Computed values

1. slab of Pca2_1 Hf0.5Zr0.5O2(001) in contact on both sides with the Si face of short-circuited WSi2(001) electrodes, 8 cation planes thick, ordered alloy, tetragonal WSi2 strained to fit the film, abrupt single-domain model, polarization counted from cubic fluorite, polarized from bottom to top, with one O moved from the film's outermost layer into the electrode at the bottom interface, one per 53 Å², neutral cell, planes counted from the interface that the polarization points away from: r2SCAN+rVV10 (remark: not checked against measurements) defect-induced band shift relative to the Fermi level in cation plane 7 -0.02 eV, defect-induced band shift relative to the Fermi level in cation plane 8 -0.01 eV
2. a shorted capacitor of polar (Pca21) Hf0.5Zr0.5O2 (001) between Mo(110) electrodes, 8 cation planes thick, ordered alloy, bcc Mo strained to fit the film, abrupt single-domain model, polarization counted from cubic fluorite, polarized from bottom to top, with one O vacancy between cation planes 7 and 8 from the bottom, on a site that is fourfold in the bulk, one per 79 Å², neutral cell, planes counted from the interface that the polarization points away from: r2SCAN+rVV10 (remark: not checked against measurements) defect-induced band shift relative to the Fermi level in cation plane 7 0.13 eV, defect-induced band shift relative to the Fermi level in cation plane 8 0.15 eV
3. MFM capacitor at V = 0 (film: Pca21 Hf0.5Zr0.5O2 (001), both electrodes: Pt (111)), 8 cation planes thick, ordered alloy, fcc Pt strained to fit the film, abrupt single-domain model, polarization counted from cubic fluorite, polarized from bottom to top, with one O moved from the film's outermost layer into the electrode at the top interface, one per 53 Å², neutral cell, planes counted from the interface that the polarization points away from: r2SCAN+rVV10 (remark: not checked against measurements; the electrode is strained by up to 5.7%) defect-induced band shift relative to the Fermi level in cation plane 7 -0.43 eV, defect-induced band shift relative to the Fermi level in cation plane 8 -0.32 eV
4. wurtzite AlN(0001) thin film sandwiched between IrAl(110) electrodes under short-circuit conditions, 8 cation planes thick, CsCl-type IrAl strained to fit the film, abrupt single-domain model, polarized from bottom to top, with one N moved from the film's outermost layer into the electrode at the top interface, one per 83 Å², neutral cell, planes counted from the interface that the polarization points away from: r2SCAN+rVV10 (remark: not checked against measurements; the electrode is strained by up to 5.8%) defect-induced band shift relative to the Fermi level in cation plane 7 -0.17 eV, defect-induced band shift relative to the Fermi level in cation plane 8 -0.11 eV
5. slab of Pca2_1 Hf0.5Zr0.5O2(001) in contact on both sides with the Si face of short-circuited MoSi2(001) electrodes, 8 cation planes thick, ordered alloy, tetragonal MoSi2 strained to fit the film, abrupt single-domain model, polarization counted from cubic fluorite, polarized from bottom to top, with one O vacancy in the outermost layer at the bottom interface, one per 53 Å², neutral cell, planes counted from the interface that the polarization points away from: r2SCAN+rVV10 (remark: not checked against measurements) defect-induced band shift relative to the Fermi level in cation plane 7 -0.03 eV, defect-induced band shift relative to the Fermi level in cation plane 8 -0.01 eV
6. MFM capacitor at V = 0 (film: Pca21 Hf0.5Zr0.5O2 (001), both electrodes: Ru (0001)), 8 cation planes thick, ordered alloy, hcp Ru strained to fit the film, abrupt single-domain model, polarization counted from cubic fluorite, polarized from bottom to top, with one O vacancy in the outermost layer at the bottom interface, one per 79 Å², neutral cell, planes counted from the interface that the polarization points away from: r2SCAN+rVV10 (remark: not checked against measurements; the electrode is strained by up to 5.9%) defect-induced band shift relative to the Fermi level in cation plane 7 -0.03 eV, defect-induced band shift relative to the Fermi level in cation plane 8 0.00 eV